Task: estimate the BLYP result for trigonal C5 Cr1 Si2 W2 [P3m1].
Answer: magnetic moment per atom 0.14 Bohr magnetons per atom

Task: estimate the WC result for tetragonal Cr1 Mn2 Pt1 [P4/mmm] (remark: doubtful: the run may have ended in a false, metastable or unconverged electronic or spin state).
Answer: magnetic moment per atom 0.00 Bohr magnetons per atom

Q: What does r2SCAN+rVV10 give for Co2FeAl [Fm-3m] (-1% biaxial strain in the (001) plane)?
A: The magnetic moment per atom is 1.25 Bohr magnetons per atom.
When unstrained Co2FeAl (Fm-3m) is measured, the saturation moment per atom is 1.38 μB (at 4.2 or 5 K).

Q: What does LDA give for tetragonal Ag1 In1 Mn2 Te4 [I-42m] (under biaxial strain of +1.5% in the (001) plane, other dimensions fixed)?
A: The magnetic moment per atom is 0.00 Bohr magnetons per atom.

Task: estimate the AM05+U+SOC result for orthorhombic Co1 O6 Pt3 [Cmmm] (at a pressure of 4 GPa) (remark: not the ground state).
Answer: magnetic moment per atom 0.30 Bohr magnetons per atom

Task: estimate the SCAN+rVV10 result for CuV2O6 [P-1] (+1% uniaxial strain along [001]).
Answer: magnetic moment per atom 0.11 Bohr magnetons per atom

Task: estimate the SCAN+rVV10 result for tetragonal Co1 Cu2 N1 Pd1 [P4/mmm].
Answer: magnetic moment per atom 0.34 Bohr magnetons per atom

Task: estimate the r²SCAN result for tetragonal Ni4 Pt1 [I4/m] (uniaxial strain ∥ [110]: -4.5%, transverse dimensions constant).
Answer: magnetic moment per atom 0.67 Bohr magnetons per atom